Simulation summary

According to PBEsol, Ni₃Cu₃Sn₂ (Pm) has an atomic volume of 13 A^3/atom.